DFT results

a (110)-oriented Al2LiRh surface in Cmme, #67 was studied in PBEsol, where its surface energy equals 1.30 J/m^2. Within r2SCAN, Ga2InNi3 in P6/mmm, #191 is found to have a net magnetic moment μ of 0.00 μB per atom. Within HSE06, ordered Sn0.125Ge0.5Si0.375 in Amm2, #38 is found to have a calculated minimum direct energy gap of 0.66 eV and a calculated band gap including spin-orbit coupling of 0.48 eV. Ga14O33Sr12 in P1, #1 was studied in HSE06, where its volume per atom equals 17.1 Å^3/atom. A boron atom occupying a carbon lattice site (B_C) in Al4CRbScSe5Te in Cm, #8 was studied in r²SCAN+rVV10, against HSE06's band edges, where its depth of the donor charge transition level from the CBM equals 2.01 eV, its depth of the impurity acceptor level above the top of the valence band equals 0.51 eV and its energy separation between the deepest defect level and the nearest band edge equals 0.51 eV. Co14Ni in P42/mnm, #136 was studied in r2SCAN, where its E_form equals 0.06 eV per atom. Pt4Zn in I4/m, #87 was studied in r2SCAN, where its E_form equals -0.26 eV per atom. Within PBEsol, BiPd2RhTe2 in Pnma, #62 is found to have an E_form of -0.33 eV per atom.